With HSE06 on r2SCAN+rVV10 geometries, we obtain for an M-phase (P21/c) HfO₂ (100) film with 2 layers of metal ions and vacuum on both sides (clean surface) (remark: not checked against measurements) a surface formation energy (mean of both faces) of 1.68 J/m2, a total energy relative to the bulk m-phase (P21/c) of 1426.4 meV per cation and a vacuum-level difference ΔE_vac between the two sides (absolute value) of 0.00 eV. Calculations on an unsupported 6-cation-layer ZrO₂ (010) slab cleaved from the antipolar Pbca phase (10.1 × 5.3 × 5.1 Å cell setting, +3% equibiaxial strain, adsorbate-free) with PBEsol on r2SCAN+rVV10 geometries (remark: not checked against measurements; it may have no barrier to the lower form; only metastable) yield a surface formation energy (mean of both faces, relative to the equally strained crystal) of 1.26 J/m2, an E_rel (ref. bulk m-phase, P21/c, at zero strain) of 479.7 meV per cation and a vacuum-level difference ΔE_vac between the two sides (absolute value) of 0.00 eV.